DFT results

Q: What does DFT (r2SCAN) give for Sb segregated at the Σ9 (114)[11̄0] symmetric tilt grain boundary in bcc Mo (substituting on the most compressed Mo site, one solute atom per 0.84 nm²) (remark: this method missed its lab check)?
A: The E_seg relative to a substitutional site in bulk Mo (negative if bound) is -0.75 eV.